We ran LDA + Kubo-Greenwood on PBEsol geometries on random substitution of nitrogen by carbon in HfN (space group Fm-3m) (mean over directions with stationary atoms, defect-to-lattice-site ratio 12.0:100, or 24% of the nitrogen positions) (remark: not checked against measurements) and found that its ρ_res is 7.0 μΩ·cm and its residual electrical resistivity normalized by defect concentration is 0.58 μΩ cm per % of sites.
We ran LDA + Kubo-Greenwood on PBEsol geometries on random substitution of tungsten by silicon in W2N (space group I4_1/amd) (mean over directions with stationary atoms, defect-to-lattice-site ratio 6.2:100, or 9% of the tungsten positions) (remark: not checked against measurements; many defects may have changed form on relaxing) and found that its ρ_res is 113 μΩ·cm and its residual electrical resistivity normalized by defect concentration is 18 μΩ cm per % of sites.